Task: estimate the GFN1-xTB (tight binding) result for Al6NP4As in P3m1.
Answer: lowest q = 0 optical phonon frequency ν_opt (minus sign if imaginary) 45.30 cm⁻¹

Task: estimate the GW (G0W0 from HSE06) result for ilmenite-type LiNbO3 in R-3 (+0.75% uniaxial strain along [1-100]).
Answer: theoretical band gap 6.38 eV
In the lab, unstrained LiNbO3 (R3c) shows an optical gap of 3.8 eV (optical absorption).

Q: What does HSE12 give for Ti2TaNbCo12 in P4/mmm (+1.6% uniaxial strain along [100])?
A: The theoretical band gap is 0.00 eV.

Task: estimate the PET-OMat-S (machine-learned potential) result for In7AlSb8 in Amm2 (-2% uniaxial strain along [010]).
Answer: energy relative to the unstrained structure 2.168 meV per atom and longitudinal stress in uniaxial tension (+) or compression (−) -0.976 GPa